[DFT (PBEsol)] 3-atom Co cluster on chlorinated monoclinic HfO2(-111), with 2.3 terminal Cl and 6.9 bridging Cl per nm², lowest form found, including any reaction with the surface (remark: the same calculation in r2SCAN+rVV10 missed its lab check; it reacts with the surface, and a lower structure may well be missing): per-atom dissociation energy of the supported cluster into isolated adatoms = 1.06 eV, energy per atom above the bulk-metal reference = 1.83 eV, binding energy per atom relative to free atoms (positive = bound) = 3.99 eV
[r2SCAN+rVV10] 4-atom In nucleus on an Al(111) substrate, lowest form found, unreacted with the surface (remark: this method missed its lab check; a larger cell may hold a lower, longer shape): per-atom dissociation energy of the supported cluster into isolated adatoms = 0.22 eV, E_(N−1) + E1 − EN (adsorbed clusters and isolated adatom) = 0.36 eV, binding energy per atom relative to free atoms (positive = bound) = 2.63 eV, energy cost of dividing into two surface-bound clusters with 2 and 2 atoms = 0.48 eV
[DFT (PBEsol)] 5-atom Ru nucleus on a Ta(110) substrate, lowest form found, unreacted with the surface (remark: the same calculation in r2SCAN+rVV10 missed its lab check): per-atom dissociation energy of the supported cluster into isolated adatoms = -0.06 eV, E_(N−1) + E1 − EN (adsorbed clusters and isolated adatom) = -0.07 eV, energy per atom above the bulk-metal reference = 0.09 eV, binding energy per atom relative to free atoms (positive = bound) = 7.67 eV, energy cost of dividing into two surface-bound clusters with 3 and 2 atoms = 0.14 eV
[HSE06+D3(BJ)//r2SCAN+rVV10] adsorbed gold cluster of 2 atoms on clean AlN(10-10), lowest form found, unreacted with the surface (remark: the same calculation in r2SCAN+rVV10 missed its lab check): per-atom dissociation energy of the supported cluster into isolated adatoms = 0.65 eV, E_(N−1) + E1 − EN (adsorbed clusters and isolated adatom) = 1.30 eV, binding energy per atom relative to free atoms (positive = bound) = 2.84 eV
[rev-vdW-DF2] a 3-atom Rh cluster on α-cristobalite SiO2(101) with 4.9 F per nm², lowest form found, unreacted with the surface (remark: the same calculation in r2SCAN+rVV10 missed its lab check; an atom lies within the surface; rests on an intact structure that is metastable against reacting with the surface; the flat form isn't level): per-atom dissociation energy of the supported cluster into isolated adatoms = 1.53 eV, E_(N−1) + E1 − EN (adsorbed clusters and isolated adatom) = 2.80 eV
[r2SCAN+rVV10] 3-atom Ir cluster on Ru(0001), with a full layer of H in fcc hollows, lowest form found, including any reaction with the surface (remark: this method missed its lab check; it reacts with the surface, and a lower structure may well be missing): per-atom dissociation energy of the supported cluster into isolated adatoms = 0.75 eV, energy per atom above the bulk-metal reference = 1.27 eV, binding energy per atom relative to free atoms (positive = bound) = 6.31 eV
[rev-vdW-DF2] a 2-atom Ir cluster on a free monolayer of MoS2, with one top S in 16 missing, lowest form found, unreacted with the surface (remark: the same calculation in r2SCAN+rVV10 missed its lab check; each separated part has a vacancy of its own): per-atom dissociation energy of the supported cluster into isolated adatoms = -0.32 eV, E_(N−1) + E1 − EN (adsorbed clusters and isolated adatom) = -0.64 eV
[rev-vdW-DF2] 2-atom Rh cluster on β-Si3N4(0001) with 6.0 Si-H and 6.0 NH per nm², lowest form found, including any reaction with the surface (remark: the same calculation in r2SCAN+rVV10 missed its lab check; it reacts with the surface, and a lower structure may well be missing): per-atom dissociation energy of the supported cluster into isolated adatoms = 0.76 eV, energy per atom above the bulk-metal reference = 2.08 eV, binding energy per atom relative to free atoms (positive = bound) = 4.03 eV
[r2SCAN+rVV10] adsorbed antimony cluster of 2 atoms on clean TiN(100), lowest form found, unreacted with the surface (remark: this method missed its lab check): per-atom dissociation energy of the supported cluster into isolated adatoms = -0.14 eV, E_(N−1) + E1 − EN (adsorbed clusters and isolated adatom) = -0.28 eV, binding energy per atom relative to free atoms (positive = bound) = 2.54 eV
[DFT (PBEsol)] supported Ag_5 cluster on bare θ-TaN(0001), Ta-terminated, lowest form found, unreacted with the surface (remark: the same calculation in r2SCAN+rVV10 missed its lab check): per-atom dissociation energy of the supported cluster into isolated adatoms = 0.09 eV, E_(N−1) + E1 − EN (adsorbed clusters and isolated adatom) = 0.13 eV, energy per atom above the bulk-metal reference = -0.40 eV, binding energy per atom relative to free atoms (positive = bound) = 3.49 eV, energy cost of dividing into two surface-bound clusters with 3 and 2 atoms = 0.22 eV
[DFT (PBEsol)] W(110)-supported W2 cluster, lowest form found, unreacted with the surface (remark: the same calculation in r2SCAN+rVV10 missed its lab check): per-atom dissociation energy of the supported cluster into isolated adatoms = 0.17 eV, E_(N−1) + E1 − EN (adsorbed clusters and isolated adatom) = 0.35 eV, energy per atom above the bulk-metal reference = 1.34 eV, binding energy per atom relative to free atoms (positive = bound) = 7.80 eV
[HSE06+D3(BJ)//r2SCAN+rVV10] supported Pd_2 cluster on hydroxylated α-Al2O3(0001) at a bridging-OH density of 15.3 nm⁻², lowest form found, unreacted with the surface (remark: the same calculation in r2SCAN+rVV10 missed its lab check; the program warned about an electronic state): per-atom dissociation energy of the supported cluster into isolated adatoms = 0.02 eV, E_(N−1) + E1 − EN (adsorbed clusters and isolated adatom) = 0.03 eV